DFT results

InB₃N₃P [R3m] / GW (G0W0 from HSE06) / calculated minimum vertical band gap 1.582 eV
BaScCuTe3 [P21/m] / PBEsol / min. optical phonon freq. at Γ (imag. as negative) 33.22 1/cm
LuInV₂O₈ [I-4] / BEEF-vdW / bulk modulus B0 136 GPa
Ba4OSe3 [R-3m] / SevenNet-l3i5 (machine-learned potential) (remark: without LO-TO splitting) / highest-frequency Γ mode without LO–TO splitting 239 1/cm
Ti3NbPdPt [I4/mmm] / optB88-vdW / calculated energy band gap 0.00 eV
La2InCu [Fm-3m] / HSE06 / formation energy from the elements -0.36 eV/atom
ordered Mg₀.₆Zn₀.₄O [R-3m] / LDA / formation energy from the elements -2.60 eV/atom
HgZn₂S₃ [C2] / r2SCAN / min. optical phonon freq. at Γ (imag. as negative) 46.79 1/cm / Tr(κL)/3 at 300 K 3.324 W m-1 K-1 / isotopically pure lattice thermal conductivity κ_pure at 300 K, averaged over x, y and z 3.360 W m-1 K-1
ordered In₀.₈Al₀.₂P [Imm2] / PBEsol / formation energy from the elements -0.28 eV/atom
Cu₂ZnPbS₂Se₂ [Fmm2] / PBEsol / formation energy from the elements -0.34 eV/atom
In₄NP₂As [R3m] / PET-MAD-S 1.6 (machine-learned potential) / formation energy from the elements -0.17 eV/atom
MgCrBr₆ [R-3] / PBEsol / c13 21.74 GPa / c33 61.74 GPa / c44 18.79 GPa / maximum site-projected spin moment 2.428 μ_B / Poisson's ratio νH in the Hill approximation 0.263 / polycrystalline P-wave velocity 3.471 km/s
ordered SrSe₀.₇₅Te₀.₂₅ [I4/mmm] / optB88-vdW / calculated energy band gap 2.02 eV
Ag₂HgSiSeTe₃ [Cm] / HSEsol+SOC / calculated energy band gap 0.60 eV
RhAl₃ [Pm-3n] / PBEsol / density of states N(E) averaged over approximately EF ± 0.2 eV 0.170 states/eV per atom / polycrystalline shear modulus in the Voigt-Reuss-Hill approximation 94.18 GPa / Hill-averaged Young's modulus 232.4 GPa / c11 295.4 GPa / c12 70.66 GPa / c44 83.68 GPa
ScAlN2 [P-4m2], at 8 GPa / MS0 / atomic volume 12.0 A^3/atom
ZrZn₆ [Fm-3m] / r2SCAN / electron-phonon interaction constant lambda 1.407 / electronic mean free path ℓ at 300 K 2.187 nm
NaRa₂O₆I [Fm-3m] / PET-MAD-S 1.6 (machine-learned potential) / polycrystalline P-wave velocity 4.203 km/s / S-wave velocity of the polycrystalline material 2.474 km/s / Debye characteristic temperature from elastic data 328.6 K
Hf₅Cd [P4/mmm], uniaxial strain ∥ [100]: -1% / HSE06 / atomic volume 22.4 A^3/atom
La₄S₄TeSe [C2/m] / HSE06 / density 4.273 g/cm^3 / average nearest-neighbor distance 2.908 Å / cell length a 7.074 Å / lattice constant b 14.17 Å / unit cell dimension c 7.075 Å / ∠(a, c) of the conventional cell 102.6 degrees
Zr4Si3Ge5 [Cm] / HISS+SOC / calculated energy band gap 0.00 eV
Y₂GaSb₄ [P-4m2] / PET-OMAD-S (machine-learned potential) / polycrystalline shear modulus in the Voigt-Reuss-Hill approximation 29.21 GPa / Hill-averaged Young's modulus 74.96 GPa / c11 102.9 GPa / c12 53.74 GPa / c13 44.36 GPa / c33 58.16 GPa
Cu₂TlGaSe₄ [I-4] / HSE06 / calculated energy band gap 0.43 eV
B₄N₃P [Cm] / PBEsol / min. optical phonon freq. at Γ (imag. as negative) 301.5 1/cm